Computed values

Stillinger-Weber (force field) run on CdHgZn8Se6Te4 (space group C2) finished: Hill-averaged shear modulus G_H = 27.54 GPa, VRH-averaged elastic modulus E = 72.59 GPa, max. Γ phonon freq. (computed cell) = 320.3 cm^-1, excess enthalpy over a mechanical mixture of Imm2 CdZn4Se3Te2 and Imm2 HgZn4Se3Te2 = 0.006 meV/atom, Hill-averaged Poisson ratio = 0.318, longitudinal acoustic velocity (polycrystalline average) = 4.210 km/s